DFT results

amorphous SiO₂ with 4.1×10¹⁴ OH/cm², bis(cyclopentadienyl)dimethylhafnium adsorbed, 1.45 nm² periodic slab, gas held at 10 Pa
functional: transition-state theory on optB88-vdW//r2SCAN+rVV10
remark: not checked against measurements; one patch of a glass that a learned potential made; the slab has a lower form
base-10 logarithm of the equilibrium fractional coverage of the intact adsorbate at 250 °C, without reactions: -1.4